DFT results

Formula	Space group	System	Theory	Remark	Result
CuGeO3	P21/c	(010) surface, 10.1 Å film	DFT (r2SCAN)	doubtful: two programs disagree under PBEsol	largest spin moment on one atom 0.689 μB
Zn2MnPN4	#42	-	DFT-PBEsol	-	largest spin moment on one atom 3.190 μB
Na4AuCoO5	#63	-	optB88-vdW	-	largest spin moment on one atom 2.786 μB
beta-cristobalite SiO2	#122	Re replacing Si, 1/16 substitution	DFT (r2SCAN)	doubtful: two programs disagree under PBEsol	largest spin moment on one atom 0.542 μB
Ba2UNiO6	#225	-	TM	-	largest spin moment on one atom 1.564 μB
MnS2O6F2	P-3	-	DFT (LDA)	-	largest spin moment on one atom 4.803 μB
Co2PtNi	#139	(100) facet, film 3.6 angstroms in thickness	LDA+SOC	-	largest spin moment on one atom 1.880 μB; largest orbital moment on one atom, in size 0.102 μB
MgSnFeF6	#5	(100) facet, film 7.9 angstroms in thickness	r2SCAN+rVV10	-	largest spin moment on one atom 3.516 μB
RbMgCrBr6	-	(11-20)-oriented slab, with a thickness of about 10 Å	TM	-	largest spin moment on one atom 2.897 μB
Gd2ZnO4	#12	-	DFT (r2SCAN)	-	largest spin moment on one atom 6.912 μB
rutile GeO2	-	Mo replacing Ge, 1/16 substitution	hybrid DFT (HSE06)	doubtful: differences from other cells or methods may come from unequal k-meshes, smearings or other settings	largest spin moment on one atom 1.240 μB
SrCrMn2F8	#65	(100) facet, film 3.5 angstroms in thickness	DFT (r2SCAN)	not the ground state	largest spin moment on one atom 4.337 μB
WCrO4	#65	-	HSE03	not the ground state	largest spin moment on one atom 2.627 μB
RbCuCl3	#15	-	DFT (LDA)	-	largest spin moment on one atom 0.466 μB
rocksalt CrN	#225	(001) facet, film 6.1 angstroms in thickness	HSE03	not the ground state	largest spin moment on one atom 2.924 μB
Fe2P2O7	C2/m	(010) surface, 11.9 Å film	DFT-PBEsol	-	largest spin moment on one atom 3.471 μB
MnB2GeO6	R-3	-	DFT (r2SCAN)	-	largest spin moment on one atom 4.469 μB
V2WMoTe8	#25	-	HSEsol	doubtful: the k-mesh, or the interpolation on it, may be too coarse	largest spin moment on one atom 1.717 μB
W2MoVTe8	#156	-	r2SCAN+rVV10	-	largest spin moment on one atom 1.233 μB
Cu3Nb2O8	#2	(001) facet, film 5.8 angstroms in thickness	DFT (r2SCAN)	not the ground state	largest spin moment on one atom 0.669 μB
Gd3InO6	#148	-	DFT-PBEsol	-	largest spin moment on one atom 6.846 μB
CuMoO4-III	-	-	GAM	not the ground state; doubtful: the moment doesn't fit the electron count, so bands are partly filled on this k-mesh	largest spin moment on one atom 0.539 μB
Ti4CrC2N3	#160	-	hybrid DFT (HSE06)	-	largest spin moment on one atom 2.519 μB
K2MnHgCl6	P-1	(110) surface, 3.6 Å film	r2SCAN+rVV10	not the ground state	largest spin moment on one atom 4.476 μB
FeBi2	#140	(101) facet, film 4.4 angstroms in thickness	hybrid DFT (HSE06)	doubtful: the result may have an error that comes from the set-up or the analysis	largest spin moment on one atom 3.086 μB
Ga3Al3P4As2	Cm	neutral Ga vacancy (site 3 of 3), 36-atom cell	optB88-vdW	-	largest spin moment on one atom 0.201 μB
RbK2OsO4	I-4m2	-	rMS-RPBEl	-	largest spin moment on one atom 0.603 μB
RbCrCl3	#2	-	DFT (r2SCAN)	not the ground state	largest spin moment on one atom 3.585 μB
VSe2	#160	two-dimensional crystal, 2L	r2SCAN+D3(BJ)	-	largest spin moment on one atom 1.109 μB
PbCuF4	#12	-	optPBE-vdW	-	largest spin moment on one atom 0.680 μB
MnZnCr4S8	#216	-	DFT-PBEsol	-	largest spin moment on one atom 3.729 μB
L21 TiFe2Si	-	(110) facet, film 4.0 angstroms in thickness	r2SCAN+SOC	doubtful	largest spin moment on one atom 1.921 μB; largest orbital moment on one atom, in size 0.046 μB